Cu$_{2}$CdSiS$_{3}$Se (space group Cm, no. 8), tellurium-on-sulfur substitution (site 1 of 2), substitution level 1/12
functional: HSE06
substitution energy E$_{sub}$: 1.08 eV

InHS (space group P$\bar{1}$, no. 2), arsenic-on-sulfur substitution, substitution level 1/8
functional: PET-OMat-S+D3(BJ) (machine-learned potential)
substitution energy E$_{sub}$: 1.78 eV

laitakarite (Bi4Se3) (space group R-3m), Lu substituting for Bi (3-fold site), 1 in 16
functional: rVV10
substitution energy E$_{sub}$: -0.59 eV

Pd5Al3 (space group Pbam), Ga substituting for Al (8-fold site), 1 in 12
functional: PET-MAD-S 1.6 (machine-learned potential)
substitution energy E$_{sub}$: 0.56 eV

V2Pt3 (space group I4/mmm), Ir substituting for Pt (next to 8 Pt and 4 V), 1 in 15
functional: PET-OMat-S (machine-learned potential)
substitution energy E$_{sub}$: 0.24 eV

RuIrCu$_{2}$Al$_{8}$ (space group P422, no. 89), cobalt-on-copper substitution (next to 8 Al and 2 Ru), substitution level 1/8
functional: r²SCAN
substitution energy E$_{sub}$: -0.40 eV

Sc$_{2}$CoAl$_{4}$Ge$_{2}$ (space group I4/mmm, no. 139), silicon-on-germanium substitution, substitution level 1/8
functional: PET-OMat-S (machine-learned potential)
substitution energy E$_{sub}$: 0.12 eV

Ti$_{2}$CSb (space group R$\bar{3}$m, no. 166), nitrogen-on-carbon substitution, substitution level 1/7
functional: HSE06
substitution energy E$_{sub}$: -1.31 eV

Pt2Pd4GeSi2 (space group P1), Fe substituting for Pt (3-fold site), 1 in 6
functional: SevenNet-l3i5 (machine-learned potential)
substitution energy E$_{sub}$: 0.89 eV

K2TiNbO6 (space group P4mm), Bi substituting for Ti, 1 in 4
functional: r²SCAN
substitution energy E$_{sub}$: 6.12 eV

ordered Sn$_{1.5}$Ge$_{0.5}$SiN$_{4}$ (space group R3m, no. 160), arsenic-on-nitrogen substitution (next to 2 Si and 2 Sn), substitution level 1/16
functional: PET-OMAD-S (machine-learned potential)
substitution energy E$_{sub}$: 3.37 eV

Rh$_{3}$NiAl$_{4}$ (space group P4/mmm, no. 123), iridium-on-rhodium substitution (14-fold site), substitution level 1/12
functional: r²SCAN+rVV10
substitution energy E$_{sub}$: 0.25 eV

EuFe$_{2}$Si$_{2}$ (space group I4/mmm, no. 139), barium-on-europium substitution, substitution level 1/5
functional: PBEsol
substitution energy E$_{sub}$: 1.93 eV

Nb$_{3}$Au$_{2}$ (space group I4/mmm, no. 139), chromium-on-gold substitution, substitution level 1/10
functional: PBEsol
substitution energy E$_{sub}$: 1.62 eV

PdSeS (space group P3m1), Cl substituting for S, 1 in 9
functional: rev-vdW-DF2
substitution energy E$_{sub}$: -0.16 eV

Na2Al2SSe3 (space group C2), Sn substituting for Al, 1 in 8
functional: SCAN+rVV10
remark: doubtful: it includes the strain energy of another functional's geometry
substitution energy E$_{sub}$: 2.65 eV

tin(IV) sulfide (SnS$_{2}$) (space group I4$_{1}$/amd, no. 141), lutetium-on-tin substitution, substitution level 1/8
functional: HSE06
remark: doubtful: it includes the strain energy of another functional's geometry
substitution energy E$_{sub}$: -2.41 eV

ordered In$_{0.75}$Ga$_{0.25}$As$_{0.75}$Sb$_{0.25}$ (space group Pm, no. 6), zinc-on-indium substitution (next to 2 As and 2 Sb), substitution level 1/12
functional: SOGGA
substitution energy E$_{sub}$: 0.20 eV

Nb$_{3}$N (space group Pnma, no. 62), hafnium-on-niobium substitution (14-fold site), substitution level 1/24
functional: r²SCAN+SOC
remark: doubtful: it includes the strain energy of another functional's geometry
substitution energy E$_{sub}$: -0.37 eV

ZrTaS$_{2}$Te$_{2}$ (space group P3m1, no. 156), vanadium-on-tantalum substitution, substitution level 1/4
functional: BEEF-vdW
remark: doubtful: it includes the strain energy of another functional's geometry
substitution energy E$_{sub}$: -0.29 eV

scandium monotelluride (ScTe) (space group P6$_{3}$/mmc, no. 194), manganese-on-scandium substitution, substitution level 1/16
functional: PBEsol
substitution energy E$_{sub}$: 2.48 eV

La$_{2}$Zn$_{3}$Ge (space group Pmm2, no. 25), cadmium-on-zinc substitution (next to 2 Ge and 1 Zn), substitution level 1/12
functional: PBEsol
substitution energy E$_{sub}$: 0.30 eV

BaNiGa2 (space group Cmcm), Ag substituting for Ni, 1 in 8
functional: r²SCAN
substitution energy E$_{sub}$: 0.50 eV

HfSn$_{2}$PtSe$_{8}$ (space group P3m1, no. 156), gallium-on-tin substitution (site 1 of 2), substitution level 1/6
functional: PET-OMat-S+D3(BJ) (machine-learned potential)
substitution energy E$_{sub}$: 0.48 eV

SrRuIr$_{2}$Ga$_{4}$ (space group R$\bar{3}$m, no. 166), barium-on-strontium substitution, substitution level 1/4
functional: PBEsol
substitution energy E$_{sub}$: 0.34 eV

HfSn$_{2}$Se$_{6}$, scandium-on-hafnium substitution in a sheet, substitution level 1/4
functional: r²SCAN
substitution energy E$_{sub}$: 0.34 eV

Sr$_{2}$CuZn$_{2}$Sb$_{3}$ (space group P6$_{3}$/mmc, no. 194), magnesium-on-copper substitution, substitution level 1/6
functional: MACE-MPA-0 (machine-learned potential)
substitution energy E$_{sub}$: 0.11 eV

ordered In$_{0.5}$Al$_{1.5}$BAs$_{3}$ (space group P1, no. 1), silicon-on-boron substitution (site 1 of 2), substitution level 1/4
functional: r²SCAN+D3(BJ)-ATM
substitution energy E$_{sub}$: -0.79 eV

Mg3La4Ge (space group P4/mmm), Cd substituting for Mg (14-fold site), 1 in 12
functional: LDA
remark: doubtful: it includes the strain energy of another functional's geometry
substitution energy E$_{sub}$: -0.47 eV

NaBaAgSnSe$_{4}$ (space group I$\bar{4}$, no. 82), strontium-on-sodium substitution, substitution level 1/4
functional: PBEsol+D3(BJ)
remark: doubtful: it includes the strain energy of another functional's geometry
substitution energy E$_{sub}$: -1.10 eV

TiMo$_{2}$TaSe$_{8}$ (space group Pmm2, no. 25), bismuth-on-molybdenum substitution (site 2 of 2), substitution level 1/8
functional: SevenNet-0 (machine-learned potential)
remark: doubtful: it includes the strain energy of another functional's geometry
substitution energy E$_{sub}$: 2.27 eV

In$_{6}$NP$_{5}$ (space group Pmm2, no. 25), germanium-on-indium substitution (site 4 of 4), substitution level 1/12
functional: SevenNet-0 (machine-learned potential)
substitution energy E$_{sub}$: 0.30 eV